{"compound": "PbRaSe₂", "space_group": "R-3m", "method": "PBEsol", "formation energy [eV/atom]": -1.19}